Computed values

compound, space group, system, experimental value, theory, result
bismuth antimonide, "R3m, #160", -, -, LDA, V/N 31.3 Å^3/atom
CoAsO3, "R3c, #161", +2% biaxial strain in the (0001) plane, -, GGA-PBEsol, lattice constant a 5.349 Å; cell parameter along the c axis 12.84 Å; density 5.697 g/cc; average nearest-neighbour interatomic distance 1.922 Å; shortest bond length from O to its first coordination sphere 1.919 Å; first-shell O bond distance (max.) 1.953 Å
fluorite cadmium fluoride, "Fm-3m, #225", -3% uniaxial strain along [110], unstrained CdF2 (Fm-3m): electron mass 0.4 m_e, GGA-PBEsol, CBM effective mass 0.37 m_0
BiSbS2I2, "Pmn21, #31", +1% uniaxial strain along [100], -, GW (G0W0@PBE), calculated smallest direct gap 2.272 eV